According to HSE06, a film with its surfaces parallel to the (010) planes of Ta2NbP (about 14 Å thick (on the ordered crystal's own axes), with V for the outermost Nb) has a calculated band gap of 0.00 eV. At the PET-OMAD-S (machine-learned potential) level, the Ag(Ir) defect in SrIr2Ge2 [I4/mmm] (1 in 10) shows a substitution energy of 1.33 eV. According to r2SCAN, InGeTe2(11-20) [R-3m] (4.3 Å film) has a surface energy σ of 0.18 J/m2. At the r2SCAN+rVV10 level, the neutral V(Rh) defect in RuRh4 [C2/m] (30-atom cell, Rh-rich) shows a defect formation energy of 2.15 eV.